MgPtPdAg in Pmmm, neutral Pt-on-Ag antisite, 32-atom cell by DFT (r2SCAN) -> mean outward displacement of first-shell atoms from the defect site -0.022 Å, maximum host-atom displacement 0.050 Å
In3Sr9O2 in P-3m1, neutral antisite In on the Sr sublattice (12-fold site), 28-atom cell by rev-vdW-DF2 -> density of electronic states g(E) within roughly 0.4 eV on either side of the Fermi level 0.758 states/eV per atom